Computed values

At the r²SCAN level, BaSr2In4 (space group Immm) shows a smallest indium–indium separation d_min of 2.98 Å, a dNN(Sr–In) of 3.47 Å and a dNN(Ba–In) of 3.67 Å.
At the r2SCAN+U+rVV10 level, CsCuMn2I8 (space group P-3) shows a dNN(Mn–I) of 2.66 Å, a dNN(Cu–I) of 2.76 Å and a dNN(Cs–I) of 4.03 Å.
At the r²SCAN level, Mg2Co5CuB2 (space group Pbam) shows a dNN(Co–B) of 2.02 Å, a dNN(Co–Cu) of 2.48 Å and a dNN(Mg–B) of 2.51 Å.
At the r²SCAN level, LaPtIn (space group P-62m) shows a dNN(Pt–In) of 2.82 Å and a dNN(La–Pt) of 3.12 Å.
According to r2SCAN+U, K2Li2PuO4 (space group C2/m) has a dNN(Li–O) of 1.94 Å, a dNN(Pu–O) of 2.22 Å and a dNN(K–O) of 2.82 Å.
At the r2SCAN+rVV10 level, Ra2AgCl6 (space group P21/c) shows a dNN(Ag–Cl) of 2.46 Å and a dNN(Ra–Cl) of 3.18 Å.
At the r²SCAN level, SmHoY2N4 (space group P2/m) shows a dNN(Y–N) of 2.44 Å, a dNN(Ho–N) of 2.46 Å and a dNN(Sm–N) of 2.49 Å.
According to r²SCAN, Y6ScPd3 (space group Cmc21) has a dNN(Sc–Pd) of 2.64 Å and a dNN(Y–Pd) of 2.70 Å.
According to r2SCAN+rVV10, LaMg5Sb4 (space group P-3m1) has a dNN(Mg–Sb) of 2.82 Å and a dNN(La–Sb) of 3.30 Å.
At the r²SCAN level, La2CoGa7 (space group P-4m2) shows a smallest gallium–gallium separation d_min of 2.51 Å, a dNN(Co–Ga) of 2.53 Å and a dNN(La–Ga) of 3.30 Å.
According to r²SCAN, CuNi3Se6 (space group R3) has a dNN(Ni–Se) of 2.39 Å and a dNN(Cu–Se) of 2.45 Å.
At the r2SCAN+rVV10 level, KNa2In3I6 (space group C2/m) shows a dNN(Na–I) of 3.18 Å, a dNN(In–I) of 3.32 Å and a dNN(K–I) of 3.40 Å.
According to r²SCAN, ScMnIn5 (space group P4/mmm) has a dNN(Mn–In) of 2.78 Å, a smallest indium–indium separation d_min of 3.07 Å and a dNN(Sc–In) of 3.16 Å.
According to r²SCAN, AcMg2Ag (space group Cmcm) has a dNN(Mg–Ag) of 2.86 Å and a dNN(Ac–Ag) of 3.16 Å.
According to r²SCAN, Mg3ZrZn4 (space group P4/mmm) has a dNN(Mg–Zn) of 2.81 Å and a dNN(Zr–Zn) of 2.85 Å.
According to r2SCAN+U, CdFeTi(PO4)3 (space group R3c) has a dNN(P–O) of 1.51 Å, a dNN(Ti–O) of 1.88 Å, a dNN(Fe–O) of 1.92 Å and a dNN(Cd–O) of 2.31 Å.
According to r²SCAN, LaIrC (space group P42/mmc) has a dNN(Ir–C) of 1.93 Å and a dNN(La–C) of 2.73 Å.
According to r²SCAN, Ti2TaB6 (space group P6/mmm) has a smallest boron–boron separation d_min of 1.74 Å, a dNN(Ti–B) of 2.39 Å and a dNN(Ta–B) of 2.40 Å.
At the r²SCAN level, TiNbGeC (space group P-6m2) shows a dNN(Ti–C) of 2.12 Å, a dNN(Nb–C) of 2.20 Å, a dNN(Ti–Ge) of 2.73 Å and a dNN(Nb–Ge) of 2.76 Å.
According to r²SCAN, Ni5RhSe8 (space group F-43m) has a dNN(Ni–Se) of 2.31 Å and a dNN(Rh–Se) of 2.36 Å.
At the r²SCAN level, α-Ho2Si2O7 shows a dNN(Si–O) of 1.59 Å and a dNN(Ho–O) of 2.18 Å.
According to r²SCAN, Ni3CrS4 (space group P-43m) has a dNN(Cr–S) of 2.15 Å and a dNN(Ni–S) of 2.21 Å.
According to r²SCAN, LaMgPtAl (space group C2/m) has a dNN(Pt–Al) of 2.55 Å, a dNN(Mg–Pt) of 2.82 Å and a dNN(La–Pt) of 2.97 Å.
According to r²SCAN, RbK2LaF6 (space group R3) has a dNN(La–F) of 2.33 Å, a dNN(K–F) of 2.59 Å and a dNN(Rb–F) of 2.75 Å.
According to r²SCAN, YSc(AsO4)2 (space group I-4m2) has a dNN(As–O) of 1.68 Å, a dNN(Sc–O) of 2.21 Å and a dNN(Y–O) of 2.26 Å.
According to r2SCAN+U+rVV10, CsPbFe2Br8 (space group Cm) has a dNN(Fe–Br) of 2.34 Å, a dNN(Pb–Br) of 2.90 Å and a dNN(Cs–Br) of 3.59 Å.
According to r2SCAN+U, NaAlCrF6 (space group Imma) has a dNN(Al–F) of 1.78 Å, a dNN(Cr–F) of 1.94 Å and a dNN(Na–F) of 2.60 Å.
At the r2SCAN+rVV10 level, Cs3Ac3USe8 (space group R-3m) shows a dNN(U–Se) of 2.88 Å, a dNN(Ac–Se) of 3.10 Å and a dNN(Cs–Se) of 3.63 Å.
According to r2SCAN+rVV10, C16H14N4NiO6S4 (space group P-1) has a dNN(N–H) of 1.01 Å, a dNN(C–H) of 1.08 Å, a dNN(C–O) of 1.23 Å, a smallest carbon–carbon separation d_min of 1.38 Å, a dNN(C–S) of 1.72 Å and a dNN(Ni–S) of 2.15 Å.
At the r2SCAN+rVV10 level, NbNi2TeSe2 (space group P21/m) shows a dNN(Ni–Se) of 2.35 Å, a dNN(Nb–Se) of 2.50 Å and a dNN(Ni–Te) of 2.50 Å.
According to r²SCAN, HfTa2Ru (space group Immm) has a dNN(Hf–Ru) of 2.77 Å and a smallest tantalum–tantalum separation d_min of 2.78 Å.
According to r²SCAN, Sc3Zr (space group Imm2) has a smallest scandium–scandium separation d_min of 3.19 Å and a dNN(Sc–Zr) of 3.20 Å.